First-principles data

[HSE06] BiSb2GaSe6 [Cm], freestanding sheet, 2 layers (remark: doubtful): ionisation energy = 5.88 eV
[r²SCAN] thorium zirconium titanium oxide (ThZrTiO6) [Cm], (0 1 0) surface plane, 3.9 Å film: ionisation energy = 6.99 eV
[TASK] yttrium silver sulfide (YAgS2) [C2], (1 0 0) surface plane, 6.6 Å film: ionisation energy = 5.98 eV
[r²SCAN+D3(BJ)-ATM] KPF6 [R-3], (11-20) surface, 3.7 Å film: ionisation energy = 9.45 eV
[AM05] sodium niobium selenide (Na3NbSe4) [I-43m], (0 0 1) surface plane, 11.0 Å film: ionisation energy = 5.66 eV
[BEEF-vdW] lanthanum tungsten nitride (La2WN4) [Fddd], (0 0 1) surface plane, 16.4 Å film: ionisation energy = 5.22 eV
[PBEsol+D3(BJ)] (0 0 1) SrH4N2 surface [I41/amd], 5.5 Å film: ionisation energy = 3.90 eV
[r²SCAN] (0001) Mg3BN3 surface [P63/m], 8.9 Å film: ionisation energy = 5.03 eV
[r²SCAN] silver aluminum oxide (AgAlO2), (100)-oriented film, about 11 Å thick, with Cu for the outermost Ag: ionisation energy = 4.72 eV
[r²SCAN] (0 1 0) B5PAs2Sb2 surface [Imm2], 6.9 Å film: ionisation energy = 4.94 eV
[HSE06] (1 1 0) MgSiO3 post-perovskite surface, 5.2 Å film: ionisation energy = 7.84 eV
[HSE06] barium magnesium hydride (Ba2MgH6) [Fm-3m], (1 1 1) surface plane, 13.8 Å film: ionisation energy = 4.34 eV
[HSE12s] (11-20) Sr2AgO2Br surface [R-3m], 8.0 Å film: ionisation energy = 4.97 eV
[SOGGA] Ba2CuGe2O7 [P-421m], (100) surface, 12.7 Å film: ionisation energy = 3.99 eV
[LDA] Sr2MnO3Cl [P4/nmm], (100) surface, 7.7 Å film: ionisation energy = 3.50 eV
[HSE06] Sn4Ge4Se5Te3 [Pm], sheet, 2 layers (remark: doubtful): ionisation energy = 4.34 eV
[r²SCAN] (0 1 0) Cu2GeO3 surface [Cc], 10.6 Å film: ionisation energy = 6.16 eV
[r²SCAN+D3(BJ)] ordered W0.5Mo0.5SSe [P2/m], freestanding sheet, 1 layer (remark: doubtful): ionisation energy = 6.12 eV
[TM] (11-20) Al2BP2As surface [P3m1], 7.4 Å film: ionisation energy = 5.38 eV
[TASK] potassium rhodium selenide (KRhSe2) [P-3m1], (10-10) surface plane, 9.9 Å film: ionisation energy = 3.78 eV
[MS-B86bl] CaPS3 [C2/m], sheet, 2 layers: ionisation energy = 6.93 eV
[r²SCAN+SOC] cesium palladium bromide (CsPdBr3) [C2/m], (0 1 0) surface plane, 21.4 Å film: ionisation energy = 6.32 eV
[LDA] (1 0 0) Ag2SiSe3 surface [Cmc21], 6.0 Å film: ionisation energy = 5.64 eV
[r²SCAN] (11-20) Lu2O2Se surface [P-3m1], 7.4 Å film: ionisation energy = 4.67 eV